First-principles data

| compound | space group | system | functional | remark | directionally averaged hole effective mass (harmonic mean) [m_0] | observed |
|---|---|---|---|---|---|---|
| rhombohedral Al2PAs | R3m | under uniaxial strain of +3% in the [0001] direction, other dimensions fixed | PBE+D3(BJ) | - | 0.264 | - |
| orthorhombic GaB3N3P | Pmm2 | - | SCAN | doubtful | 0.622 | - |
| 15R-SiC | - | +1.2% biaxial strain parallel to (0001) | LDA | - | 0.541 | unstrained SiC (4H, P63mc): hole mass = 1 m_e (density-of-states) |
| YNbO4 | P-4m2 | - | RPBE | doubtful | 1.355 | - |